Simulation summary

DFT (r2SCAN) predicts that ScPtP (space group Pnma) has a ρ of 9.50 g/cc, an energy above the lowest-energy combination of other phases of -10 meV per atom, an atomization energy per atom of 5.72 eV/atom and a N(E_F) of 0.05 per eV per atom.
DFT (r2SCAN) gives KCO2F (space group P1) a ρ of 2.12 g/cc and an atomization energy per atom of 4.93 eV/atom.
r2SCAN+rVV10 predicts that RbBaAs (space group P63/mmc) has a ρ of 4.85 g/cc, an energy above the lowest-energy combination of other phases of -55 meV per atom and an atomization energy per atom of 3.03 eV/atom.
DFT (r2SCAN) predicts that Nd2Ti2O7 (space group P21/c) has a ρ of 6.05 g/cc. When Nd2Ti2O7 (P21/m) is measured, the density is 5850 kg/m³.
DFT (r2SCAN) gives ordered Mg0.8Hg0.2O (space group R-3m) a ρ of 5.86 g/cc and an atomization energy per atom of 4.59 eV/atom.
r2SCAN+rVV10 predicts that KSrAu2Sb2 (space group P-6m2) has a ρ of 7.14 g/cc, an energy above the lowest-energy combination of other phases of 10 meV per atom, an atomization energy per atom of 3.40 eV/atom and a N(E_F) of 0.36 per eV per atom.
DFT (r2SCAN) predicts that beta-B2O3 (space group Cmc21) has a ρ of 3.10 g/cc, an energy above the lowest-energy combination of other phases of 11 meV per atom and an atomization energy per atom of 6.71 eV/atom. As measured, it has a density of 3.11 g/cm³ (B2O3-II). As measured, B2O3 (phase not stated) has a cohesive energy of 3145.7 kJ/mol (298.15 K, enthalpy of atomisation at 298 K).
r2SCAN+D4 gives PNF2 (space group Cmc21) a ρ of 2.56 g/cc and an energy above the lowest-energy combination of other phases of -81 meV per atom. Measurements on PNF2 (monoclinic, P21/c) find a density of 2.22 g/cm³ (single crystal, directly measured, not X-ray).
DFT (r2SCAN) predicts that ReB2-type WB2 (space group P63/mmc) has a ρ of 11.91 g/cc, an energy above the lowest-energy combination of other phases of -37 meV per atom and a N(E_F) of 0.10 per eV per atom. In experiments on WB2 (hexagonal), the density is 12.75 g/cm³.
r2SCAN+rVV10 predicts that Ba2NI (space group R-3m) has a ρ of 5.52 g/cc, an energy above the lowest-energy combination of other phases of -26 meV per atom and an atomization energy per atom of 3.99 eV/atom.
DFT (r2SCAN) gives NaCaP (space group F-43m) a ρ of 2.02 g/cc, an energy above the lowest-energy combination of other phases of -46 meV per atom and an atomization energy per atom of 3.18 eV/atom.
r2SCAN+rVV10 predicts that KSbBr2F2 (space group P2/c) has a ρ of 3.78 g/cc, an energy above the lowest-energy combination of other phases of 55 meV per atom and an atomization energy per atom of 3.32 eV/atom.
DFT (r2SCAN) predicts that ordered Ge0.2Si0.8C (space group I-4) has a ρ of 3.83 g/cc, an energy above the lowest-energy combination of other phases of 75 meV per atom and an atomization energy per atom of 6.23 eV/atom.
r2SCAN+rVV10 predicts that YGe2Br4F3 (space group P-6m2) has a ρ of 3.82 g/cc, an energy above the lowest-energy combination of other phases of 412 meV per atom, an atomization energy per atom of 3.85 eV/atom and a N(E_F) of 0.16 per eV per atom.
DFT (r2SCAN) gives MgHfIr2 (space group P4/mmm) a ρ of 15.15 g/cc, an atomization energy per atom of 6.45 eV/atom and a N(E_F) of 0.212 per eV per atom.
DFT (r2SCAN) gives YGe2OBr3 (space group P-3m1) a ρ of 4.39 g/cc, an energy above the lowest-energy combination of other phases of 44 meV per atom and an atomization energy per atom of 4.27 eV/atom.
r2SCAN+rVV10 gives CsPbI3 (space group P63/mmc) a ρ of 5.10 g/cc, an energy above the lowest-energy combination of other phases of 39 meV per atom and an atomization energy per atom of 2.80 eV/atom.
r2SCAN+rVV10 gives PtBrF (space group P3m1) a ρ of 7.99 g/cc, an energy above the lowest-energy combination of other phases of 69 meV per atom and an atomization energy per atom of 3.55 eV/atom.
DFT (r2SCAN) gives LiMgPO4 (space group I-4) a ρ of 2.50 g/cc, an energy above the lowest-energy combination of other phases of 56 meV per atom and an atomization energy per atom of 5.29 eV/atom.
vdW-DF-cx predicts that Tl2SbF5 (space group Fmm2) has a ρ of 6.45 g/cc.
DFT (r2SCAN) gives TaO2(ClO2) (space group P21) a ρ of 5.18 g/cc, an energy above the lowest-energy combination of other phases of 223 meV per atom and an atomization energy per atom of 5.04 eV/atom.
r2SCAN+rVV10 gives Lu2NiCO2 (space group Immm) a ρ of 9.26 g/cc, an energy above the lowest-energy combination of other phases of 225 meV per atom and an atomization energy per atom of 6.72 eV/atom.
DFT (r2SCAN) gives Mg2Pd5HgTl2 (space group R-3m) a ρ of 11.40 g/cc, an energy above the lowest-energy combination of other phases of 50 meV per atom, an atomization energy per atom of 3.26 eV/atom and a N(E_F) of 0.37 per eV per atom.
r2SCAN+rVV10 gives BeSnF6 (space group P21/c) a ρ of 3.73 g/cc and an atomization energy per atom of 4.53 eV/atom.
rev-vdW-DF2 predicts that HfSeS (space group P3m1) has a ρ of 6.82 g/cc and an energy above the lowest-energy combination of other phases of 1 meV per atom.
DFT (r2SCAN) gives Ba(SCN)2 (space group I4cm) a ρ of 2.68 g/cc and an atomization energy per atom of 5.20 eV/atom.
DFT (r2SCAN) predicts that W2O3(BO3)2 (space group Pc) has a ρ of 4.60 g/cc, an energy above the lowest-energy combination of other phases of 47 meV per atom and an atomization energy per atom of 6.50 eV/atom.
DFT (r2SCAN) predicts that La2B3N3 (space group Imm2) has a ρ of 5.58 g/cc, an energy above the lowest-energy combination of other phases of 191 meV per atom and a N(E_F) of 0.22 per eV per atom.
DFT (r2SCAN) predicts that K2Ti4O9 (space group C2/m) has a ρ of 3.44 g/cc, an energy above the lowest-energy combination of other phases of 0 meV per atom and an atomization energy per atom of 6.18 eV/atom.
r2SCAN+rVV10 predicts that KAgTe2 (space group P4/mbm) has a ρ of 5.10 g/cc, an energy above the lowest-energy combination of other phases of 98 meV per atom and an atomization energy per atom of 2.76 eV/atom.
r2SCAN+rVV10 predicts that CsAu (space group P-62m) has a ρ of 6.86 g/cc and an atomization energy per atom of 2.52 eV/atom. Experiment gives CsAu (CsCl type, Pm-3m) a density of 7.065 g/cm³.
optB86b-vdW gives NbSe2I2 (space group C2/m) a ρ of 5.60 g/cc and an energy above the lowest-energy combination of other phases of -18 meV per atom.